Computed values

r2SCAN+rVV10 gives a CuInP2S6-type monolayer of CuBiP2Se6 in its polar form (the polar form is taken with its dipole pointing up, in an applied vertical field D/ε0, positive upward, atoms held fixed) (remark: not checked against measurements) an α_⊥/(ε_0A) (electronic polarizability normalized by area A, slope of potential step vs. field) of 5.61 angstrom.
HSE06 on r2SCAN geometries gives an O atom (bonded to 2 In and 2 Zn; 3.06 Å from the defect) at interstitial H (charge -1; as H on metal; nearest metals Zn at 1.6 Å, Zn at 1.9 Å, Ga at 2.5 Å, Zn at 2.6 Å and Ga at 3.0 Å) in a-InGaZnO (In:Ga:Zn = 1:1:2) (remark: such values missed their lab check; a learned potential made the glass; usually not the lowest form at this charge; the sign means little, as η is near 1) an oxygen-17 quadrupolar coupling C_Q of -3.36 MHz.
transition-state theory on RPBE with r2SCAN+rVV10's prefactor gives a single Cu atom adsorbed at the B step edge (triangular microfacet) of Ag(111) (remark: the same calculation in r2SCAN+rVV10 missed its lab check on barriers; the prefactor is assumed, and may be tenfold off; only a scale, as the barrier is under 3 kT) a step-edge exchange rate per path for adatom descent at 250 °C of 1.3e+11 s⁻¹ and a step-edge exchange rate per path for adatom descent at 400 °C of 2.5e+11 s⁻¹.
optB88-vdW//rev-vdW-DF2 predicts that SiHCl2 adsorbed on Ni-terminated δ-Ni2Si(100) (axes b < a < c) precovered with 2.9 CH2CHCH2 per nm² (1.05 nm² cell) (remark: the same calculation in rev-vdW-DF2 missed its lab check on clean surfaces) has an E_f [HCl(g)/SiH₄(g)/H₂(g) reference] of -2.76 eV and an E_ads − E_ads(clean surface), positive if weaker of 0.48 eV.
CCSD(T)//ωB97X-D3(BJ) predicts that the reaction WF₄Cl₂(g) → WF₃Cl₂(g) + F(g) (remark: not checked against measurements; some of this molecule's thresholds have a large triples correction) has a ΔE_diss(0 K) of 4.34 eV.
ωB97M-V/SMD//B3LYP-D4 gives the second transition state in the aqueous cleavage of the Si-F bond of Si(OH)3-F by acid hydrolysis with H3O⁺ (1 further explicit water, etchant at 1 mol/L, associative path; at this point: Si-F breaks and H transfer) a Wiberg bond index of the Si–F bond to the leaving group of 0.17, a q_IAO(central Si) of 1.97 e and a net atomic charge of the leaving F from IAO population analysis of -0.54 e.
PBEsol on r2SCAN geometries gives Ca on the Si site (CaSi) in NiSi₂ in Fm3̄m (remark: not checked against measurements) a Ca impurity formation energy, referenced to bulk Ca and bulk Si of 1.32 eV.
r2SCAN+rVV10 predicts that SiF4 adsorbed on Si0.5Ge0.5(100), with OH on each dimer's Si and H on its Ge, on alternate sides of the row (coverage 0.82 per nm², intact) (remark: one random arrangement of the alloy) has a net Bader charge of the adsorbate of -0.06 e and a vacuum level shift ΔE_vac due to adsorption of 0.13 eV.
r2SCAN on HSE06 geometries predicts that B on Mg's site next to N on O's site in MgO in Fm-3m (charge +1, spin 1/2, about Cs symmetry, nucleus: O with 6 Mg at 2.00 to 2.14 Å, 3.18 Å from the atom with the most spin, mean of 2 alike) (remark: this charge is never the stable one) has a C_Q(¹⁷O) of -0.35 MHz and a Voronoi spin population of the atom of 0.004 electrons.
PBEsol gives TiAl in P4/mmm (L1₀, (001)[110] shear, other stresses relaxed) (remark: not checked against measurements; in r2SCAN an instability sets in before the peak) an engineering shear strain at peak shear stress of 24.5 %.
r2SCAN+rVV10 predicts that the reaction Ca-O + NH3 → Ca-NH2 + H-O of one molecule with one Ca-O bond in non-crystalline CaMgSi₂O₆ (at one 2.38 Å bond chosen for a low-lying TS, where the attacked Ca has 5 O neighbors and the leaving O has 1 Si and 3 Ca, at 112°, 118° and 136° to the bond) (remark: not checked against measurements; a learned potential made the glass; other bonds change too; the search is unsure in glasses with a metal) has an E(pre-reaction complex) − E(empty glass) − E(free molecule) of -0.03 eV.
PBEsol predicts that Ni segregated to a substitutional site at the Σ5 (210)[001] STGB in fcc Cu (1 Ni atom per 0.14 nm² of GB, loaded normal to the GB at 0 K, lateral dimensions fixed, 30-site bicrystal, minimum width 3.6 Å, GB spacing 12 Å, strain relative to the clean bicrystal length, tension positive) (remark: the boundary hardly binds this guest, so it's unlikely to reach this coverage; not fully relaxed) has a normal stress under 19.5% tensile strain of 14.5 GPa and a normal stress under 21% tensile strain of 14.2 GPa.
harmonic transition-state theory on rev-vdW-DF2 predicts that the reaction HCOOH* → CHOH* + O* on Ir(111) precovered with 7.8 CO per nm² (1.03 nm² cell) (remark: this method missed its lab check on clean surfaces' barriers; the barrier may be too high, as the path starts above the reactants' lowest state; the layer rearranges into a higher form than its reference, and a lower one may exist) has a log10(k_f/s⁻¹) at 200 °C of -3.2, a log10(k_f/s⁻¹) at 300 °C of -0.5, a log10(k_f/s⁻¹) at 400 °C of 1.4 and a log10 of the unblocked reaction probability per gas-surface encounter at 300 °C (no blocking by the layer) of -13.5.
harmonic transition-state theory on RPBE//rev-vdW-DF2 predicts that the reaction N2H4* → 2 NH2* on Ru(10-15) precovered with 1.8 PhEt per nm² (1.69 nm² cell, PhEt: ethylbenzene) has a log10(k_f/s⁻¹) at 200 °C of 7.4, a log10(k_f/s⁻¹) at 300 °C of 8.4, a log10(k_f/s⁻¹) at 400 °C of 9.2 and a log₁₀(k_−1/s⁻¹), reverse step, per site with θ = 1 for each reacting adsorbate, T = 300 °C of -14.3.
rev-vdW-DF2 predicts that the reaction Ni(iPr-dad)2* → Ni(CH3CH(CH2)NCHCHNCH(CH3)CH3)(iPr-dad)* + H* on Al-terminated NiAl(100) (iPr-dad: 1,4-diisopropyl-1,4-diazabutadiene) (remark: this method missed its lab check) has an energy barrier for the surface reaction from the adsorbed initial state of 1.15 eV and an apparent activation barrier, referenced to the gas-phase reactant of -1.49 eV.
r2SCAN on r2SCAN+rVV10 geometries gives a C atom (in C12H10Co2O6; bonded to O and Co; one of 3 alike) of reacted dicobalt hexacarbonyl tert-butylacetylene (rearranged) on clean (101̄0)-oriented AlN surface (areal coverage of 0.59 per square nanometer) (remark: other products may be lower) a ground-state Bader charge of C of 1.05 e and a difference between the highest and lowest initial-state C 1s shifts of like atoms of 0.31 eV.